Simulation summary

PBEsol predicts that a neutral Ni<sub>Si</sub> center in Y<sub>2</sub>NiSi<sub>3</sub> (space group P6/mmm, hexagonal) (24-atom supercell, elemental reference states) has a formation energy of 1.14 eV.

HSE06 gives a neutral H<sub>i</sub> center in ordered Zr<sub>0.5</sub>Ti<sub>0.5</sub>GeO<sub>4</sub> (space group Cm, monoclinic) (36-atom supercell, elemental reference states) a formation energy of 0.43 eV.

PBEsol gives a neutral Sc interstitial in ScPd5S (space group P4/mmm) (28-atom cell, from the pure elements) a formation energy of -0.27 eV.

PET-MAD-S 1.6 (machine-learned potential) gives a neutral S<sub>Hf</sub> center in Hf<sub>2</sub>Zr<sub>2</sub>NbS<sub>10</sub> (space group P-3m1, trigonal) (45-atom supercell, elemental reference states) (remark: doubtful: it includes the strain energy of another functional's geometry) a formation energy of 7.31 eV.